{"formula": "ilmenite-type MnSnO3", "sg": "R-3", "case": "at 12 GPa", "xc": "DFT (r2SCAN)", "computed E_gap [eV]": 0.7}
{"formula": "ordered BeHg₁.₅Zn₁.₅S₄", "sg": "P3m1, No. 156", "xc": "PET-OMAD-S (machine-learned potential)", "ΔE_f [eV atom⁻¹]": -0.6}